Computed values

Conduction-band electrons in W₃MoSe₄S₄ (space group P-6m2) was studied in HSE06 + SOC, where its peak thermoelectric power factor per relaxation time at 300 K equals 8.7 ×10¹⁰ W/(m K² s), its peak thermoelectric power factor per relaxation time at 600 K equals 19 ×10¹⁰ W/(m K² s) and its peak thermoelectric power factor per relaxation time at 900 K equals 36 ×10¹⁰ W/(m K² s). RhPd2In3 (space group P4/mmm) was studied in r2SCAN meta-GGA (remark: metallic, and in good metals electrons carry most of the heat), where its carrier thermal conductivity at 300 K according to the Wiedemann–Franz law equals 50 W/m-K, its vl equals 4.25 km s⁻¹, its sound velocity vT (shear mode) equals 1.86 km s⁻¹, its average acoustic velocity equals 2.10 km s⁻¹, its Debye temperature equals 242 K and its minimum lattice thermal conductivity κ_min equals 0.67 W/m-K. The 197Au Mössbauer parameters of Na₄CuAuAs₂ (space group C2/m) was studied in r2SCAN meta-GGA, where its ΔEQ(Au) equals -5.23 mm/s, its zz component of the Au electric-field-gradient tensor in its principal axis system equals -48.1 ×10²¹ V/m² and its EFG asymmetry parameter η at the Au site equals 0.39. RbFe2PdCl8 (space group C2/m) was studied in r2SCAN+U+rVV10 shifted to the HSE06 gap, where its refractive index at a wavelength of 589 nm equals 1.48. Within r2SCAN meta-GGA, Ti₅RhPt₂ (space group P-4m2) is found to have a zz component of the Pt electric-field-gradient tensor in its principal axis system of 6.74 ×10²¹ V/m² and an EFG asymmetry parameter η at the Pt site of 0.16. Within r2SCAN meta-GGA, La₂Ni₃IrSi₄ (space group P4mm) is found to have a zz component of the Ir electric-field-gradient tensor in its principal axis system of -4.85 ×10²¹ V/m², an EFG asymmetry parameter η at the Ir site of 0.00, a magnitude of e²qQ/h at the Ir site of 95.7 MHz and a highest Ir NQR frequency of 47.9 MHz. Within r2SCAN+rVV10 with HSE06 band edges, orthorhombic FeSe₂(010) on top of orthorhombic Sr₂SnS₄(010) is found to have a hole barrier from FeSe₂ into Sr₂SnS₄ of 1.40 eV and an electron barrier from Sr₂SnS₄ into FeSe₂ of -0.63 eV. Ba₄ErRu₃O₁₂ (space group Cm) was studied in r2SCAN shifted to the HSE06 gap (remark: 4f levels left out), where its absorption coefficient at 589 nm from direct transitions equals 12 per μm and its η_max of an ideal 0.5 μm thick solar cell (direct transitions only) equals 26.8 %. CaNi (space group R-3m) was studied in r2SCAN+rVV10, where its chroma in the CIE L*a*b* colour space equals 5. Na4SrSi3O9 (space group R32) was studied in r2SCAN meta-GGA (remark: signs depend on the cell's orientation), where its second-harmonic generation coefficient d11 equals -0.07 pm/V. NaHgCl3 (space group Pnma) was studied in r2SCAN+rVV10, where its magnitude of e²qQ/h at the Hg site equals 389 MHz and its highest Hg NQR frequency equals 194 MHz. Within r2SCAN + SOC, La2CuAlS5 (space group Cmc21) is found to have an intrinsic Seebeck coefficient at 600 K of -313 μV K⁻¹. KHg₂Cl₅ (space group Cmcm) was studied in r2SCAN+rVV10, where its magnitude of e²qQ/h at the Hg site equals 62.9 MHz and its highest Hg NQR frequency equals 34.1 MHz. The 237Np Mössbauer parameters of Rb₂Rh₂NpS₆ (space group C2/m) was studied in r2SCAN meta-GGA, where its neptunium isomer shift referenced to NpAl₂ equals -5 mm/s. Within r2SCAN + SOC, conduction-band electrons in beta-InSe is found to have an absolute Seebeck coefficient S(T = 300 K) at doping level N = 1e+20 cm⁻³ of -23 μV K⁻¹. Within r2SCAN with HSE06 band edges, Mg_Ti in BaMg₃TiN₄ (space group Cm) (growth conditions giving the lowest defect formation energy) (remark: further charges may be stable) is found to have an energy of defect formation with the Fermi level at the gap centre of 0.85 eV.